First-principles data

| formula | space group | system | theory | result |
|---|---|---|---|---|
| PuCl3 | P63/m | (0001) surface, 6.2 Å film | DFT-r2SCAN | largest spin moment on one atom 5.110 μB |
| (110)-oriented Sc2FePt surface | P4/mmm, No. 123 | 6.7 Å thick film | DFT-HSE06 | net moment 0.40 μB per atom |